Simulation summary

compound & space group & functional & unscreened free-electron (Drude) plasma energy [eV] & unscreened plasma energy (minimum over polarisation directions) [eV] & lowest plasmon energy [eV] & percentage of solar radiation absorbed by an opaque slab [%] & visible transmittance T_vis at a film thickness of 10 nm [%] & bandwidth of hyperbolic dispersion [eV] \\
\hline
SrRh2GeAs & I4mm & DFT-r2SCAN & 3.46 & 3.21 & 13.15 & 49 & 29 & 0.00 \\